A (100) film of NbIr2Cu (about 8 Å thick ({110} on the underlying tetragonal axes), with Zn for the outermost Cu) was studied in TM, where its vacuum work function equals 4.71 eV.
A thin film exposing the (100) face of Pd2Zn5 (about 13 Å thick, with Mg for the outermost Zn) was studied in DFT (r2SCAN), where its vacuum work function equals 4.02 eV.
Within HSE12s, the (100) surface of CaCo2B2N (I4/mmm) (3.4 Å film) (remark: doubtful: this k-mesh is coarse for a metal) is found to have a vacuum work function of 3.81 eV.
A (10-10) film of Y3PSe2 (about 14 Å thick ({211} on the underlying cubic axes)) was studied in DFT-PBEsol, where its vacuum work function equals 3.40 eV.
The (100) surface plane of Ca3Cu4Ga4 (I-43m, #217) (11.2 Å film) was studied in hybrid DFT (HSE06), where its vacuum work function equals 4.19 eV.
Within mBEEF, the (110) surface plane of Y2ZnAl (Fm-3m, #225) (5.0 Å film) is found to have a vacuum work function of 3.45 eV.
A thin film exposing the (110) face of PdNi4 (about 8 Å thick ({210} on the underlying cubic axes), with Fe for the outermost Ni) was studied in hybrid DFT (HSE06) (remark: doubtful), where its vacuum work function equals 3.55 eV.
Within DFT (r2SCAN), the (001) surface plane of TiVGe (P4/nmm, #129) (21.0 Å film) is found to have a vacuum work function of 3.32 eV.
A neutral Hf vacancy defect (site 1 of 2) in a sheet of Hf3PtS8 (36-atom cell) was studied in DFT-PBEsol (remark: doubtful), where its vacuum work function equals 6.44 eV.
The (110) surface of MoMn2Ga (Fm-3m) (4.1 Å film) was studied in DFT (r2SCAN) (remark: doubtful), where its vacuum work function equals 4.32 eV.
The (100) surface plane of CeCoGe3 (I4mm, #107) (10.6 Å film) was studied in optPBE-vdW, where its vacuum work function equals 4.16 eV.
Within hybrid DFT (HSE06), the (100) surface plane of Zn7Al (I4/mmm, #139) (7.7 Å film) is found to have a vacuum work function of 4.35 eV.